First-principles data

* MgZnSSe (P3m1): GGA-PBE density ρ 3.562 g/cc, average distance from each atom to its closest neighbor 2.418 angstrom, cell parameter a 4.053 angstrom, unit cell dimension c 6.578 angstrom, mean bond length between the Mg site and its 4 nearest neighbours 2.497 angstrom
* CaGe2 (P63mc), +3% biaxial strain in the (0001) plane, other dimensions held: PET-MAD-S 1.6 (machine-learned potential) elastic strain energy 17.36 meV atom⁻¹, average in-plane stress (σxx + σyy)/2 (tensile > 0) 3.722 GPa
* ZnS (P63mc), on the lattice of ZnSe: GGA-PBE average distance from each atom to its closest neighbor 2.480 angstrom, mean bond length between the S site and its 4 nearest neighbours 2.485 angstrom
* ordered Sn₀.₂₅Ge₀.₇₅ (P6₃mc, #186), +1% (0001) biaxial strain: r²SCAN lowest optical phonon frequency at Γ (imaginary shown as negative) 41.73 1/cm
* SnBi₂Te₄, sheet: GGA-PBEsol calculated energy gap 0.71 eV
* WTeMoO₉ (P3m1, #156), sheared by +3% between the [0001] and [11̄00] axes: GGA-PBEsol average distance from each atom to its closest neighbor 1.856 angstrom, min. W–1NN distance 1.855 angstrom, maximum first-shell bond length around tungsten 1.942 angstrom
* Ca2SnO4 (Pbam), -1.5% uniaxial strain along [001], other dimensions held: HSE06@PBE calculated smallest direct gap 4.444 eV; vs experiment: unstrained Ca2SnO4 (Pbam): band gap = 5.05 eV
* platinum dialuminide (PtAl₂) (I4/mmm, #139), biaxially strained by -3% in the (001) plane, cell otherwise fixed: GGA-PBE lowest optical phonon frequency at Γ (imaginary shown as negative) 184.1 1/cm
* CoAl₃ (R3̄m, #166): AM05 calculated energy gap 0.00 eV
* MgSnAs₂ (R3m, #160): SevenNet-0 (machine-learned potential) bulk modulus B0 39 GPa
* SrBaHf2O6 (Fm-3m): GGA-PBEsol VRH shear modulus G 107.6 GPa, Young's modulus (Voigt–Reuss–Hill average) 268.1 GPa, elastic tensor component C11 364.5 GPa, elastic tensor component C12 81.45 GPa, elastic tensor component C44 89.51 GPa
* LaAgTi2O6 (P4/mmm), +3.6% biaxial strain in the (001) plane, other dimensions held: PBEsol+U (remark: doubtful) average electron effective mass 0.75 m_e